Crystal, Symmetry, Functional, Result
orthorhombic BaGeO4Sr, P212121, DFT-r2SCAN, Sr quadrupolar coupling constant C_Q (absolute value) 31.3 MHz; maximum strontium nuclear quadrupole resonance (NQR) frequency 5.08 MHz; zz component of the Ge electric-field-gradient tensor in its principal axis system -3.23 ×10²¹ V/m²; electric field gradient asymmetry η at the germanium nucleus 0.29; Ge quadrupolar coupling constant C_Q (absolute value) 15.3 MHz; maximum germanium nuclear quadrupole resonance (NQR) frequency 2.54 MHz
trigonal Br6CaKY, P-31c, r²SCAN+rVV10, Br quadrupolar coupling constant C_Q (absolute value) 59.8 MHz; maximum bromine nuclear quadrupole resonance (NQR) frequency 32.4 MHz